Calculated properties

Within r2SCAN meta-GGA, kieserite-type ZnSeO4·H2O is found to have an electron mass (at 15° from a) of 0.46 m_e, an electron mass (along b) of 0.47 m_e and an electron mass (at 15° from the normal to the ab plane) of 0.53 m_e.